Computed values

Formula & Space group & Case & Theory & Remark & Result \\
\hline
rock-salt ZrN & Fm-3m & +4.5% shear strain between [001] and [110] & PBEsol & - & electronic density of states near the Fermi level (within about 0.2 eV) 0.319 states/eV per atom; mean Fermi velocity ⟨vF⟩ 10.19 10⁵ m/s; shearing stress 5.133 GPa \\
ScPd₂Cu & P4/mmm, No. 123 & - & r2SCAN & - & electronic density of states near the Fermi level (within about 0.2 eV) 0.338 states/eV per atom; mean Fermi velocity ⟨vF⟩ 2.882 10⁵ m/s; Hill shear modulus 59.37 GPa; polycrystalline Young's modulus (Hill) 157.4 GPa; elastic modulus C11 211.5 GPa; elastic modulus C12 119.5 GPa \\
BaCu₃ & R3̄m, No. 166 & at the lattice parameters of BaPt₃ & PBEsol & - & electronic density of states near the Fermi level (within about 0.2 eV) 0.479 states/eV per atom; polarization-averaged intraband plasma energy 4.309 eV; basal-plane Drude plasma energy ħω_p 4.938 eV; intraband plasma energy for polarisation parallel to the c axis 2.632 eV; bulk resistivity × MFP, directional mean 17.09 10⁻¹⁶ Ω m²; basal-plane ρλ 13.67 10⁻¹⁶ Ω m² \\
Cu3Au-type Pt₃Cd & - & - & AM05 & doubtful & electronic density of states near the Fermi level (within about 0.2 eV) 0.974 states/eV per atom; mean Fermi velocity ⟨vF⟩ 3.997 10⁵ m/s \\
Zr₃Mo & P4/nmm, No. 129 & - & r2SCAN+SOC & doubtful & electronic density of states near the Fermi level (within about 0.2 eV) 1.425 states/eV per atom \\
BeZnGe₂Bi₄ & I4̄, No. 82 & - & LDA & - & electronic density of states near the Fermi level (within about 0.2 eV) 0.112 states/eV per atom \\
LuGa₃Al₂ & P3̄m1, No. 164 & - & PBEsol & - & electronic density of states near the Fermi level (within about 0.2 eV) 0.211 states/eV per atom; Hill shear modulus 46.42 GPa; polycrystalline Young's modulus (Hill) 116.4 GPa; elastic modulus C11 145.3 GPa; elastic modulus C12 67.75 GPa; elastic modulus C13 35.33 GPa \\
YRhAuCd & Pmmm & - & r2SCAN+SOC & - & electronic density of states near the Fermi level (within about 0.2 eV) 0.567 states/eV per atom; mean Fermi velocity ⟨vF⟩ 5.083 10⁵ m/s \\
PtCuAg₂ & P4mm, No. 99 & - & PBEsol+SOC & - & electronic density of states near the Fermi level (within about 0.2 eV) 0.427 states/eV per atom; mean Fermi velocity ⟨vF⟩ 6.702 10⁵ m/s \\
Mo₃B₄ & Immm, No. 71 & - & PBEsol & - & electronic density of states near the Fermi level (within about 0.2 eV) 0.434 states/eV per atom \\
TaCu₅ & P4/mmm, No. 123 & - & LDA & - & electronic density of states near the Fermi level (within about 0.2 eV) 0.492 states/eV per atom \\
YCoSi & P4/nmm, No. 129 & - & HSE06 & doubtful: it relaxed to a cell whose proportions differ from the given one's by over 8% & electronic density of states near the Fermi level (within about 0.2 eV) 0.287 states/eV per atom; spin polarization near the Fermi level 0.87 %; largest local spin magnetic moment μ_spin 1.793 μ_B \\
Sc₂HfTe₄ & Cmmm, No. 65 & (001) in-plane biaxial strain of +2% & r2SCAN & - & electronic density of states near the Fermi level (within about 0.2 eV) 0.628 states/eV per atom; energy relative to the unstrained structure 7.303 meV per atom; average in-plane stress (σxx + σyy)/2 (tensile > 0) 1.988 GPa \\
Mg₃Pd₃In & R3̄m, No. 166 & - & MS0 & - & electronic density of states near the Fermi level (within about 0.2 eV) 0.359 states/eV per atom \\
TaW₂Ti & Pm, No. 6 & - & MS-B86bl & - & electronic density of states near the Fermi level (within about 0.2 eV) 1.020 states/eV per atom; mean Fermi velocity ⟨vF⟩ 4.073 10⁵ m/s \\
Ca₃GaO & Pm3̄m, No. 221 & +1.6% (001) biaxial strain, out-of-plane dimension fixed & r2SCAN & - & electronic density of states near the Fermi level (within about 0.2 eV) 0.646 states/eV per atom; energy relative to the unstrained structure 4.242 meV per atom; average in-plane stress (σxx + σyy)/2 (tensile > 0) 1.892 GPa \\